1. Ag2Sc (I4/mmm, #139): PET-OMAD-S (machine-learned potential) formation energy -0.3 eV per atom
2. WSe2, 2D form, strained +2.4% along both in-plane axes: LDA work function 5.3 eV